Simulation summary

At the r²SCAN+rVV10 level, a free-standing (100) film of 6 cation layers cut from β (C2/m) Ga2O3 (indexed on a 12.2 × 3.0 × 5.8 Å cell, 2×1 cell, with 4 H2O taken up on each face per 35 Å² cell) (remark: not checked against measurements; some molecules are loosely bound and turn easily; sensitive to the arrangement of H; the k-mesh can miss a band edge) shows an ionisation energy (mean of both faces) of 6.72 eV, an electron affinity (mean of both faces) of 3.58 eV and a calculated band gap (counting any surface states) of 3.15 eV.